Computed values

Crystal & Symmetry & Functional & Result \\
\hline
YAlGe & Cmcm & r²SCAN & 4p orbital population per Ge atom (occupied states) 3.0; E$_F$-referenced center of mass of the occupied Ge 4p partial DOS -2.95 eV \\
KNa$_2$GaO$_3$ & Pnma & r²SCAN & 2p orbital population per O atom (occupied states) 5.2; DOS-weighted average of E − E$_{VBM}$ over occupied O 2p states -1.13 eV \\